Simulation summary

Formula & Space group & Method & Result \\
\hline
monoclinic iron tetraphosphide (FeP4) & C2/c, monoclinic & r2SCAN & energy separation ΔE to the next valence band 0.00 eV \\
tetragonal YFeAl5 & P4/mmm, tetragonal & r2SCAN & E_f -0.35 eV per atom \\
orthorhombic ScSbO4 & Cmmm, orthorhombic & r2SCAN shifted to the HSE06 gap & n∞ 1.95; electronic part of the relative permittivity (εel) 3.81; refractive index n (λ = 589 nm) 1.99; birefringence Δn at long wavelengths 0.140; Δn at 589 nm 0.144; Vd 38 \\
monoclinic Pd8CuP2 & C2/m, monoclinic & r2SCAN & dNN(Pd–P) 2.33 Å; dNN(Pd–Cu) 2.57 Å \\
orthorhombic Ti4Mn3Ga & Pmmm, orthorhombic & r2SCAN & unscreened Drude plasma frequency ħω_p 3.76 eV; lowest principal unscreened plasma frequency 3.00 eV; energy of the lowest plasmon mode 17.16 eV; solar absorptance of an opaque sample 44 %; daylight transmission at 10 nm thickness 28 %; energy width ΔE of the hyperbolic window 0.00 eV \\
tetragonal Sr2Pd4AgGa3 & P-4m2, tetragonal & r2SCAN & ρλ along the worst axis 23.3 ×10⁻¹⁶ Ω m² \\
monoclinic K3AgPb2O6 & C2/m, monoclinic & HSE06 & theoretical minimum direct energy gap 1.42 eV; theoretical electronic band gap Eg with SOC included 1.28 eV; theoretical smallest same-k valence-to-conduction gap with SOC 1.42 eV \\
monoclinic Mo5C2 & C2/c, monoclinic & r2SCAN & Re εr at 633 nm wavelength 3.1; ε″(633 nm) 29 \\
CaAgSn3 & Cm & r2SCAN & Drude plasma frequency 5.04 eV; root-mean-square Fermi velocity 10.2 ×10⁵ m/s; product of electrical resistivity ρ and carrier mean free path λ 20.7 ×10⁻¹⁶ Ω m²; ħω_p,min 2.07 eV; largest intraband plasma frequency 7.32 eV; ρ × λ (best axis) 10.6 ×10⁻¹⁶ Ω m² \\
orthorhombic Zr2Ni3Si4 & Cmce, orthorhombic & r2SCAN & electronic density of states at the Fermi level N(EF) 0.35 per eV per atom \\
orthorhombic Hf2CuC & Cmcm, orthorhombic & r2SCAN & volume 14.9 Å3/atom \\
orthorhombic Ba3Au4 & Cmcm, orthorhombic & r2SCAN & E_f -0.76 eV per atom \\
hexagonal Mn4AlSiC2 & P-6m2, hexagonal & r2SCAN & E_f -0.15 eV per atom \\
triclinic C12H12N2O5 & P-1, triclinic & r2SCAN+rVV10 & volume 8.8 Å3/atom \\
Rb2MnF4 & I4/mmm & r2SCAN+U & in-plane (ab) hole effective mass 28 m0 \\
monoclinic Ag2InBi2 & P21/m, monoclinic & r2SCAN+rVV10 & L* 89; a* coordinate in CIELAB color space 0.00; b* 0.00; chroma in the CIE L*a*b* colour space 0.00 \\
triclinic KHg2Br4 & P1, triclinic & r2SCAN+rVV10 & average Bader volume of K 22.1 Å3; average Bader volume of Hg 26.8 Å3; average Bader volume of Br 38.2 Å3 \\
monoclinic Rb2SrSn2Te4 & C2/m, monoclinic & r2SCAN+rVV10 & magnitude of CQ(Sr) 9.70 MHz; highest zero-field quadrupole resonance frequency of the Sr nuclei 1.53 MHz; electric field gradient (EFG) Vzz at tin nuclei -8.57 ×10²¹ V/m²; η of the EFG at Sn 0.26 \\
tetragonal Sc2Mg3Zr & P4/mmm, tetragonal & r2SCAN & elastic stiffness C11 77.6 GPa; elastic stiffness C12 45.1 GPa; elastic stiffness C13 52.6 GPa; elastic stiffness C33 71.0 GPa; elastic stiffness C44 69.5 GPa; elastic stiffness C66 55.8 GPa \\
orthorhombic Li3Au5 & Cmmm, orthorhombic & r2SCAN & average Li Bader charge 0.87 e; average Au Bader charge -0.52 e \\
tetragonal MnAl5 & I4/mcm, tetragonal & r2SCAN & volume 16.3 Å3/atom \\
tetragonal CaRh2PdB & P4/mmm, tetragonal & r2SCAN & total magnetic moment per atom 0.10 Bohr magnetons per atom \\
orthorhombic Y2ZrSe5 & Pnma, orthorhombic & HSE06 & theoretical minimum direct energy gap 1.63 eV; theoretical electronic band gap Eg with SOC included 1.55 eV \\
triclinic Ag3Au4Sn2 & P-1, triclinic & r2SCAN & average Ag Bader charge 0.15 e; average Au Bader charge -0.45 e; average Sn Bader charge 0.67 e \\
monoclinic KMgAlSb2 & C2/m, monoclinic & r2SCAN+rVV10 & average electron effective mass 0.30 m0 \\
rhombohedral Y8Ge3PSe3 & R-3m, rhombohedral & r2SCAN+rVV10 & dNN(Y–P) 2.83 Å; dNN(Y–Ge) 2.84 Å; dNN(Y–Se) 2.94 Å \\
Li2CaSiSe4 & I-42m & r2SCAN & magnitude of CQ(Ca) 0.901 MHz; highest zero-field quadrupole resonance frequency of the Ca nuclei 0.193 MHz; electric field gradient (EFG) Vzz at silicon nuclei 0.33 ×10²¹ V/m²; η of the EFG at Si 0.00; electric field gradient (EFG) Vzz at selenium nuclei 26.0 ×10²¹ V/m²; η of the EFG at Se 0.30 \\
triclinic CuInI3Br & P1, triclinic & r2SCAN+rVV10 & electron density-of-states effective mass 0.43 m0; conduction band effective density of states Nc at room temperature 7e+18 cm^-3; spacing of the two lowest CBs 1.93 eV; effective mass of holes 2.0 m0; density of states effective mass of holes 2.7 m0; NV (300 K) 1.1e+20 cm^-3 \\
hexagonal Na5Co3F12 & P-62m, hexagonal & r2SCAN & average on-site plus induced spin moment μs per Co 3.33 μ_B \\
monoclinic C8H20I4N2Pb & P21/c, monoclinic & r2SCAN+rVV10 & volume 13.1 Å3/atom \\
tetragonal Ca2NiRhSi2 & P-4m2, tetragonal & r2SCAN & Re εr at 633 nm wavelength -1.4; ε″(633 nm) 16 \\
tetragonal Ba2Au4In3Sn & P-4m2, tetragonal & r2SCAN & N(EF) with SOC 0.55 per eV per atom \\